Computed values

- silicon (Si) [Ia-3]: PW91 energy relative to the lonsdaleite structure 151.6 meV/atom